crystal; method; remark; work of separation [J/m²]
(21-34) twin boundary of hexagonal close-packed Hf; PBEsol; not checked against measurements; 3.39